{"formula": "SiO2(101) (α-cristobalite, 4.9 single silanols/nm²)", "case": "band of the antisymmetric N-C stretch of CH3 bonded to N (mixed with the rock of CH3 bonded to N; the 2nd highest in wavenumber of 3 such; one mode per cell) at the reacting site after the step Hf-O-H* + SiH(NMe2)3 → Hf-O-SiH(NMe2)2* + HNMe2 (earlier: HfCl4 binds at O-H and loses Cl as HCl, then H2O replaces the grafted group's Cl with OH, releasing HCl (three times)), 1.6 nm² cell", "xc": "rev-vdW-DF2", "remark": "such values missed their lab check in r2SCAN+rVV10; the product may have lower forms", "harmonic frequency ω [1/cm]": 1112}
{"formula": "amorphous phase of In-Ga-Zn-O with 5:1:6 cation stoichiometry", "case": "O atom (of a hydroxyl; neighbours In at 2.09 Å (which has 6 O), Zn at 2.12 Å (4 O), In at 2.34 Å (5 O); H at 0.975 Å; 0.98 Å from the defect) at interstitial H (charge -1; as a hydroxyl; nearest metals Zn at 2.4 Å, In at 2.4 Å, Zn at 2.4 Å, In at 2.5 Å and Zn at 2.9 Å)", "xc": "HSE06 on r2SCAN geometries", "remark": "such values missed their lab check; a learned potential made the glass; the structure isn't a minimum in HSE06; it may ionize in a larger cell; metals trap two of the electrons, and in HSE06 such forms are almost never as stable as charge +1", "¹⁷O NMR quadrupolar coupling parameter C_Q [MHz]": -5.42, "electric field gradient asymmetry parameter": 0.55}
{"formula": "vacuum-separated HfO2 (001) slab containing 6 cation layers and constructed from the monoclinic structure (space group P21/c)", "case": "2×1 cell, bare, doped with 1 Ta for Hf and 1 N for O per 53 Å² cell, dopants in the outermost cation layer", "xc": "r2SCAN+rVV10", "remark": "not checked against measurements", "energy of solution with monoclinic TaON as reactant and monoclinic HfO2 as product [eV per Ta]": -0.103, "Δ(E_vac,near − E_vac,far) on doping (faces near to and far from the dopants) [eV]": -0.41}
{"formula": "intermediate in the gas-phase exchange of ligands between Ti(CH3)2Br2 and Al(CH3)3 to give Ti(CH3)3Br and Al(CH3)2Br", "case": "singlet, with both the old and the new bonds", "xc": "ωB97M-V//ωB97X-D3(BJ)", "remark": "not checked against measurements", "enthalpy change from the free reactants at 298 K [kJ/mol]": -29.5}
{"formula": "Ni(CH2CHCH2)2* → Ni(CH2CHCH2)(CH2CHCH)* + H* on Ni/Si-terminated NiSi(111) with 2.6 H per nm² already adsorbed", "case": "1.16 nm² cell", "xc": "rev-vdW-DF2", "remark": "this method missed its lab check on clean surfaces' barriers; the layer rearranges into a higher form than its reference, and a lower one may exist", "activation energy from the adsorbed reactant [eV]": 0.88, "energy of the activated complex relative to the reactant in the gas phase [eV]": -1.44}
{"formula": "bare Al(111)", "case": "ordered monolayer of the carboxylic acid C12H22O2 (R-COOH → RCOO* + ½ H2, R = undec-10-enyl), 4.15 molecules per nm², 2 per cell", "xc": "r2SCAN+rVV10 on rev-vdW-DF2 geometries", "remark": "not checked against measurements; a thicker slab binds a little more weakly", "energy change per molecule on reaction of the gas with the uncoated surface (negative if energy is released) [eV]": -2.61}
{"formula": "isolated sodium atom adsorbed on pristine monoclinic ZrO2(-111)", "xc": "transition-state theory on HSE06//r2SCAN+rVV10 with r2SCAN+rVV10's prefactor", "remark": "the same calculation in r2SCAN+rVV10 missed its lab check on barriers", "hop frequency per pathway in the easiest direction at 25 °C [s⁻¹]": 570000, "hop frequency per pathway in the easiest direction at 100 °C [s⁻¹]": 1.4e+07, "hop frequency per pathway in the easiest direction at 250 °C [s⁻¹]": 5.3e+08, "hop frequency per pathway in the easiest direction at 400 °C [s⁻¹]": 4e+09}
{"formula": "single tungsten adatom on Mo(110) whose surface layer is a quarter Pd", "xc": "PBEsol", "remark": "the same calculation in r2SCAN+rVV10 missed its lab check on metal adatoms; the added element's arrangement is assumed", "atomic adsorption energy with respect to the isolated atom (negative means binding) [eV]": -7.301}